DFT results

Calculations on the elementary step SiHI3* → SiI3* + H* over the silicon-terminated (021) facet of C49-phase TiSi2 (axis convention a < c < b) with RPBE//rev-vdW-DF2 (remark: not checked against measurements; the surface itself rearranges; an adsorbate has partly split) yield a reaction energy at infinite separation of the adsorbed species of -0.64 eV.
Calculations on the reaction O-H* + HfCp2Cl2 → O-Hf(C5H5)2Cl* + HCl (HfCp2Cl2 = dichlorobis(cyclopentadienyl)hafnium) at a full inhibitor layer of (dimethylamino)trimethylsilane (bound by SiMe3(NMe2) + H* → SiC3H9* + C2H7N; 2.5 per nm²), less one molecule per cell, on OH-terminated amorphous HfO2 (6.7 OH nm⁻²) (1.19 nm² surface unit cell) with ωB97M-V//r²SCAN+rVV10 (remark: not checked against measurements; one patch of a glass that a learned potential made) yield a reaction energy from the separated reactants to the separated products of -0.13 eV.
With RPBE//rev-vdW-DF2, we obtain for the loss of one I atom from adsorbed MoI2 to the Mo(111) surface, leaving MoI* and I* (remark: this method puts whole depositions too far uphill) a reaction energy at infinite separation of the adsorbed species of -0.06 eV.
Calculations on the reaction Ru(PhEt)(chd)* + O* → Ru(cyclo[C(CHCH3)CHCHCHCHCH])(chd)* + OH* on Ru(0001) (PhEt: ethylbenzene, chd: 1,3-cyclohexadiene) with rev-vdW-DF2 (remark: this method puts whole depositions too far uphill) yield a reaction energy at infinite separation of the adsorbed species of -1.93 eV.
With r²SCAN+rVV10//rev-vdW-DF2, we obtain for the reaction MoONCl2* + H* → MoONCl* + HCl* on Mo/N-terminated β-Mo2N(001) (remark: this method puts whole depositions too far uphill) a reaction energy at infinite separation of the adsorbed species of 2.17 eV.
Calculations on the reaction HfI4 → HfI3* + I* on non-crystalline Si3N4 with 4.3 surface NH2 and 4.3 surface NH per square nanometer (1.16 nm² surface unit cell) with HSE06-D3(BJ)//r²SCAN+rVV10 (remark: not checked against measurements; its edge-sharing tetrahedra may be unusually reactive; one patch of a glass that a learned potential made; the slab has a lower form) yield a reaction energy before product desorption, relative to the separated reactants of -2.77 eV.
With r²SCAN+rVV10//rev-vdW-DF2, we obtain for the reaction AlF2* → AlF* + F* on Al-terminated Al3Ti(110) (remark: this method puts whole depositions too far uphill) a reaction energy at infinite separation of the adsorbed species of 0.59 eV.
With rev-vdW-DF2//r²SCAN+rVV10, we obtain for the reaction Cl* + aniline → NHPh* + HCl on SiO2(101) (α-cristobalite, 4.9 surface Cl/nm²) (1.63 nm² surface unit cell) (remark: not checked against measurements) a reaction energy before product desorption, relative to the separated reactants of -0.18 eV, a reaction energy from the separated reactants to the separated products of 0.10 eV and a gaseous product desorption energy of 0.28 eV.
With RPBE//rev-vdW-DF2, we obtain for the reaction MoO2Br2* → MoO2Br* + Br* on Si-terminated tetragonal MoSi2(112) precovered with 12.1 O per nm² (1.24 nm² cell) (remark: this method puts whole depositions too far uphill; the surface itself rearranges; the layer rearranges into a higher form than its reference, and a lower one may exist; it may split as it lands; the layer has a lower arrangement that the search missed; may include a further rebuilding of the surface) a reaction energy at infinite separation of the adsorbed species of 0.76 eV.
Calculations on SiF* + H* → HF* + Si* on an Ni/Si-terminated NiSi(111) slab with optB88-vdW//rev-vdW-DF2 (remark: not checked against measurements) yield a reaction energy at infinite separation of the adsorbed species of 1.80 eV.
Calculations on the reaction HfCpCl3 → Hf(C5H5)Cl2* + Cl* (HfCpCl3 = trichloro(cyclopentadienyl)hafnium) at a full inhibitor layer of aniline (bound by aniline → C6H6N* + ½ H2; 2.0 per nm²), less one molecule per cell, on bare W(110) (1.48 nm² cell) with rev-vdW-DF2//r²SCAN+rVV10 (remark: not checked against measurements) yield a reaction energy before product desorption, relative to the separated reactants of -2.46 eV.
With HSE06-D3(BJ)//r²SCAN+rVV10, we obtain for the reaction H* + H* → H2(g) (recombinative desorption) at the two atoms of one dimer (Si-H and Si-H) on hydrogen-passivated silicon (001) 2×1 surface at +3.0% strain parallel to the surface (surface cell area 2.51 nm²) (remark: not checked against measurements) a ΔE to the non-interacting products (reaction energy) of 2.14 eV, an E_rxn, adsorbed final state, no desorption of 2.08 eV and a ΔE_des of the gaseous product of 0.06 eV.
Calculations on the ligand transfer F* + Al(CH3)3 → CH3* + AlF(CH3)2, which hands CH3 to a top Al atom (originally bonded to 3 O and 3 F) on fluorinated (0001)-oriented alpha-phase Al2O3, fluorine areal density 15.3×10¹⁴ cm⁻² (surface unit cell of 1.37 nm²) with RPBE//r²SCAN+rVV10 (remark: not checked against measurements; a surface atom is also pulled from its site) yield an E(adsorbed products) − E(separated reactants) of 0.61 eV.
Calculations on the reaction In(CH3)2* → InCH3* + CH3* (decomposition of an adsorbed fragment; the group's CH3 moves to a surface Ga atom that is three or more bonds from its site, and its In atom bonds to a surface N atom that is two bonds from its site) at two bonded surface atoms (Ga-H and N-In(CH3)2) on GaN (10-10) surface, otherwise clean (surface cell area 1.32 nm²) with HSE06-D3(BJ)//r²SCAN+rVV10 (remark: not checked against measurements; the surface rearranged as it relaxed) yield a reaction energy of -0.24 eV and a ΔEr (product at best site found) of -0.76 eV.
Calculations on the reaction Zr(NMe2)4 → C8H23N4Zr* + H* (by C-H scission, with the H going to the surface's N; Zr(NMe2)4 = tetrakis(dimethylamido)zirconium) on bare TiN(100) slab (1.16 nm² surface unit cell) with r²SCAN+rVV10 (remark: not checked against measurements) yield a reaction energy before product desorption, relative to the separated reactants of -2.06 eV.
With r²SCAN+rVV10, we obtain for the reaction Sr-O + H2O → Sr-OH + H-O of one molecule with one Sr-O bond in amorphous phase of SrTiO3 (at one 2.41 Å bond picked for a low product, with the attacked Sr bonded to 7 O, and the leaving O to 1 Ti and 3 Sr at angles of 98°, 112° and 116° to the bond) (remark: this method missed its lab check on reaction energies; a learned potential made the glass; other bonds change too; the search is unsure in glasses with a metal; the attacked bond doesn't fully break) a product-state energy with the free molecule plus empty glass as the zero of energy (negative = more stable) of -1.18 eV.
Calculations on the elementary step CHCHCHCHCHCO* + O* → CCHCHCHCHCO* + OH* on Rh(111) with rev-vdW-DF2 (remark: not checked against measurements) yield a reaction energy at infinite separation of the adsorbed species of 0.06 eV.
With RPBE//rev-vdW-DF2, we obtain for the elementary step SiHCl* → SiH* + Cl* on the Ni-terminated (100) surface of δ-Ni2Si (axes b < a < c) (remark: not checked against measurements) a reaction energy at infinite separation of the adsorbed species of -0.03 eV.
With rev-vdW-DF2, we obtain for the elementary step chain-C6* → CCCCC* + C* on Al3Ta(110) (Al termination) (chain-C6: a chain of bare carbon atoms) (remark: not checked against measurements) a reaction energy at infinite separation of the adsorbed species of 0.79 eV.
With rev-vdW-DF2, we obtain for the reaction Sc(Me-amd)* → Sc(CH3NC(CH3)NCH2)* + H* on Al/Sc-terminated Al3Sc(111) (Me-amd: N,N'-dimethylacetamidinate) (remark: this method puts whole depositions too far uphill) a reaction energy at infinite separation of the adsorbed species of 0.07 eV.
Calculations on the reaction Si-H + HCl → Si-Cl + H2 of one molecule with one Si-H bond in hydrogenated amorphous silicon carbide (SiC:H) with 42% H (modelled as Si40C44H60) (lowest found in a search over such bonds) with r²SCAN on r²SCAN+rVV10 geometries (remark: the same calculation in r2SCAN+rVV10 missed its lab check on reaction energies; the glass is a bond-switching model) yield a reaction energy E_rxn (w.r.t. the isolated molecule and bare glass, by-product outgassed, negative if downhill) of -0.91 eV.
With r²SCAN+rVV10//rev-vdW-DF2, we obtain for HCO* dissociation to CH* + O* on the CoAl(110) surface exposing both Al and Co (remark: not checked against measurements; the slab's lower magnetic state isn't used) a reaction energy at infinite separation of the adsorbed species of -0.81 eV.
With r²SCAN on r²SCAN+rVV10 geometries, we obtain for the reaction Hf-N + HF → Hf-F + H-N of one molecule with one Hf-N bond in amorphous Hf2Si2O5N2 (at one 2.21 Å bond picked as typical, with the attacked Hf bonded to 5 O and 1 N, and the leaving N to 1 Si and 3 Hf at angles of 99°, 104° and 120° to the bond) (remark: the same calculation in r2SCAN+rVV10 missed its lab check on reaction energies; a learned potential made the glass; other bonds change too; the search is unsure in glasses with a metal; the molecule splits at another bond first; the attacked bond doesn't fully break) a product-state energy with the free molecule plus empty glass as the zero of energy (negative = more stable) of -0.51 eV.
With r²SCAN+rVV10//rev-vdW-DF2, we obtain for the loss of one ligand from Al(N(CH3)2)3* to form Al(N(CH3)2)2* and N(CH3)2* on aluminum/nickel-terminated NiAl(110) (remark: this method puts whole depositions too far uphill) a reaction energy at infinite separation of the adsorbed species of 0.35 eV.
With HSE06-D3(BJ)//r²SCAN+rVV10, we obtain for the reaction Sn (second layer) + Si (top layer) → Sn (top layer) + Si (second layer) (direct exchange between the top two layers; the two bonded atoms swap places directly, with no adatom or vacancy to help) on clean strained Si(001)-(2×1), ε∥ = +3.0% (surface cell area 2.51 nm²) (remark: not checked against measurements) a reaction energy of -0.38 eV and a ΔEr (product at best site found) of -0.51 eV.
Calculations on CH3CHCH* dissociation to CH3CCH* + H* on the HfN(100) surface exposing both Hf and N with r²SCAN+rVV10//rev-vdW-DF2 (remark: not checked against measurements; the program warned about an electronic state) yield a reaction energy at infinite separation of the adsorbed species of 0.14 eV.
Calculations on the reaction CH3* + H* → CH4(g) (recombinative desorption) at the two atoms of one dimer (Ge-CH3 and Ge-H) on Ge(001)-(2×1) with no spectator adsorbates around the reaction site (surface cell area 2.56 nm²) with r²SCAN+rVV10 (remark: not checked against measurements) yield a ΔE to the non-interacting products (reaction energy) of 0.89 eV, an E_rxn, adsorbed final state, no desorption of 0.91 eV and a ΔE_des of the gaseous product of -0.01 eV.
Calculations on H2O2(ads) → 2 OH(ads) on Cu(111) with rev-vdW-DF2 (remark: not checked against measurements) yield a reaction energy at infinite separation of the adsorbed species of -3.24 eV.
With rev-vdW-DF2, we obtain for the reaction Me-amd* + CH3OH* → HMe-amd* + CH3O* on Ni(111) (HMe-amd: N,N'-dimethylacetamidine, Me-amd: N,N'-dimethylacetamidinate) (remark: not checked against measurements) a reaction energy at infinite separation of the adsorbed species of -0.31 eV.
Calculations on the reaction Mo((CH3)3CN)(N(CH3)2)* → Mo(N(CH3)2)* + (CH3)3CN* on Si-terminated Mo5Si3(110) with RPBE//rev-vdW-DF2 (remark: this method puts whole depositions too far uphill; a ligand is bound by another atom than usual) yield a reaction energy at infinite separation of the adsorbed species of -0.70 eV.
With rev-vdW-DF2//r²SCAN+rVV10, we obtain for the reaction O-H* + HfCl4 → O-HfCl3* + HCl at a full inhibitor layer of (dimethylamino)trimethylsilane (bound by SiMe3(NMe2) + H* → SiC3H9* + C2H7N; 2.7 per nm²), less one molecule per cell, on native oxide of tungsten, modeled as amorphous WO3 with 4.1 OH per nm² (1.46 nm² surface unit cell) (remark: not checked against measurements; one patch of a glass that a learned potential made) a reaction energy from the separated reactants to the separated products of 0.34 eV.
Calculations on the reaction Ta(HN(CH3)2)(N(CH3)2)2(NH2)* → Ta(N(CH3)2)2(NH2)* + HN(CH3)2* on N-terminated ε-TaN(10-11) with r²SCAN+rVV10//rev-vdW-DF2 (remark: this method puts whole depositions too far uphill) yield a reaction energy at infinite separation of the adsorbed species of -1.04 eV.